Computed values

Compound; Space group; Case; Functional; Remark; Energy relative to the most stable r2SCAN site (Ar with 8 Al and 6 Au neighbors) excluding zero-point energy [eV]
AuAl2; Fm-3m; interstitial Ar, another low site, Ar takes a site of Al and pushes that atom out, Ar next to 4 Au and 7 Al, host Al displaced off the lattice sites, 0.39 Å from the nearest ideal Al site; r2SCAN+rVV10 on rescaled r2SCAN geometries; not checked against measurements; 0.13